In₂SnSe (space group I4̄2d, tetragonal) by DFT-PBEsol → average volume per atom 32 Å3/atom
Ta₅W₄Ru (space group P4/mmm, tetragonal) by r2SCAN+SOC (remark: doubtful: it includes the strain energy of another functional's geometry) → enthalpy of formation -0.2 eV atom⁻¹
CoPdNi₂ (112̄0) (space group P3m1, trigonal), 6.4 Å thick layer by DFT-HSE06 (remark: doubtful: the run may have ended in a false, metastable or unconverged electronic or spin state) → total magnetic moment per atom 1.1 μB/atom
Cu₂InFeSe₄ (100) (space group I4̄2m, tetragonal), 8.5 Å thick layer by DFT-PBEsol → vacuum work function 4.7 eV
Ge2SnTe4 (space group P-1), Sb substituting for Ge, 1 in 10 by DFT-PBEsol → DOS within ~0.4 eV of E_F 0.400 states/eV per atom
Mg₁₄InSn (space group P4/mmm, tetragonal), Cd substitutional on Mg (CdMg) (site 2 of 5), sublattice concentration 1/28 by r2SCAN+SOC → DOS within ~0.4 eV of E_F 0.373 states/eV per atom
SrPt2As2 (space group P21/c), (010) surface, 8.9 Å film by DFT (LDA) → DOS within ~0.4 eV of E_F 0.473 states/eV per atom
BaNiSi (100) (space group P4/nmm, tetragonal), 6.0 Å thick layer by DFT-PBEsol → DOS within ~0.2 eV of E_F 0.856 states/eV per atom
RhNi₄ (110) (space group I4/m, tetragonal), 7.9 Å thick layer by DFT (LDA) → vacuum work function 4.3 eV
L12 TiCo₃, Ta substitutional on Ti (TaTi), sublattice concentration 1/8 by PBEsol+DMFT → long-time d-shell moment in the paramagnet (maximum over sites) 0.371 μ_B, maximum equal-time d-shell moment 1.615 μ_B
Mo₆Cr₇ (101̄1) (space group R3̄m, rhombohedral), 12.3 Å thick layer by DFT-HSE06 (remark: doubtful: it includes the strain energy of another functional's geometry) → specific surface energy 3.2 J m-2
YAu2Ga2 (space group P4/nmm) by MS1 (remark: doubtful: it includes the strain energy of another functional's geometry) → enthalpy of formation -0.8 eV atom⁻¹
Mo3Al8 (space group C2/m), (100) surface, 13.5 Å film by DFT (LDA) → vacuum work function 4.3 eV
diiron silicide (space group P3̄m1, trigonal), Os substitutional on Fe (OsFe) (next to 8 Fe), sublattice concentration 1/24 by DFT-r2SCAN (remark: doubtful) → lattice parameter a 3.973 Å, c 4.910 Å, average distance from the impurity site to the 8 nearest atoms 2.518 Å, ΔV/V (per-atom volumes) 5.433 %
Li₂PdI₆, free-standing 2D crystal by TM → electron affinity 5.3 eV
Y₂PdAs₂ (space group P6₃mc, hexagonal), Ni substitutional on Pd (NiPd), sublattice concentration 1/8 by r2SCAN+rVV10 → substitution energy 0.3 eV
Ba₂Bi₂NiTe₂O₁₂ (space group R3̄, rhombohedral) by DFT-PBEsol → largest local magnetic moment (spin contribution) 1.526 μ_B
MgZn5Te6 (space group P3m1), Au substituting for Zn (site 2 of 5), 1 in 15 by DFT-PBEsol → calculated occupied-unoccupied gap 0.000 eV
MgY2MnB (space group P4/mmm) by DFT-PBEsol → average volume per atom 21 Å3/atom
BeCd4Te5 (space group Imm2) by DFT-PBEsol → average volume per atom 31 Å3/atom
MnFe₄ (010) (space group Fmmm, orthorhombic), 5.9 Å thick layer by DFT-PBEsol (remark: doubtful) → specific surface energy 3.0 J m-2
La₄Zn₃Ga (space group R3̄m, rhombohedral) by PET-OMat-S (machine-learned potential) → enthalpy of formation -0.4 eV atom⁻¹
InAsS4 (space group I-4), Ge substituting for As, 1 in 5 by MS0 → calculated maximum bandgap in the neighbourhood of the Fermi energy 2.460 eV, calculated occupied-unoccupied gap 0.000 eV
K₂CdGeO₄ (space group I4̄, tetragonal), Ga substitutional on Ge (GaGe), sublattice concentration 1/4 by DD-RSH-CAM → calculated maximum bandgap in the neighbourhood of the Fermi energy 3.326 eV, calculated occupied-unoccupied gap 1.979 eV, net spin magnetic moment per cell 1 μ_B, largest local magnetic moment (spin contribution) 0.256 μ_B